## RuCoNi (space group Pmm2, No. 25), (010) face, 8.9 Å thick
vdW-DF-cx results
remark: doubtful: it includes the strain energy of another functional's geometry
surface energy: 3.30 J/m2

## Sr2Sn3O8 (space group C2/m, No. 12), (110) face, 5.6 Å thick
r²SCAN+D3(BJ)-ATM results
remark: doubtful: it includes the strain energy of another functional's geometry
surface energy: 1.20 J/m2

## Na3H2I (space group Immm, No. 71), (100) face, 8.6 Å thick
DFT-LDA results
remark: doubtful: it includes the strain energy of another functional's geometry
surface energy: 0.35 J/m2

## Ti3Nb2Ru5 (space group P4/mmm, No. 123), (101) face, 6.0 Å thick
HSE06 hybrid DFT results
remark: doubtful: it includes the strain energy of another functional's geometry
surface energy: 3.03 J/m2

## CdZn3S2Se2 (space group Cm, No. 8), (010) face, 4.0 Å thick
DFT-LDA results
remark: doubtful: it includes the strain energy of another functional's geometry
surface energy: 0.53 J/m2

## La2Pd6P (space group R-3m, No. 166), (0001) face, 11.3 Å thick
r²SCAN+SOC results
surface energy: 1.03 J/m2

## TaMo (space group I4/mmm), (110) surface, 8.0 Å film
r2SCAN meta-GGA results
surface energy: 3.41 J/m2

## Ti2Pd2In (space group P4/mbm, No. 127), (100) face, 3.7 Å thick
HISS results
remark: doubtful: it includes the strain energy of another functional's geometry
surface energy: 1.62 J/m2

## TiV3 (space group P4/nmm), (101) surface, 8.7 Å film
DFT (PBEsol) results
surface energy: 2.59 J/m2

## Rh4Co (space group I4/m), (110) surface, 8.3 Å film
DFT (PBEsol) results
surface energy: 3.03 J/m2

## InTeS2 (space group R-3m, No. 166), (10-10) face, 6.5 Å thick
DFT-LDA results
remark: doubtful: it includes the strain energy of another functional's geometry
surface energy: 0.57 J/m2

## Ti2In (space group Cmcm, No. 63), (010) face, 14.4 Å thick
HSE06 hybrid DFT results
remark: doubtful: it includes the strain energy of another functional's geometry
surface energy: 1.59 J/m2

## Ca3NiIn3Ge2 (space group P-62m, No. 189), (10-10) face, 6.3 Å thick
DFT (PBEsol) results
surface energy: 1.04 J/m2

## Zr2PdAl3 (space group P63/mmc), (10-10) surface, 13.9 Å film
DFT (PBEsol) results
surface energy: 1.82 J/m2

## WAg (space group Cmme, No. 67), (110) face, 10.3 Å thick
r2SCAN meta-GGA results
surface energy: 2.00 J/m2

## anti-B-sesquioxide-type Mg3N2 (space group C2/m, No. 12), (100) face, 15.3 Å thick
r²SCAN+rVV10 results
remark: doubtful: it includes the strain energy of another functional's geometry
surface energy: 1.77 J/m2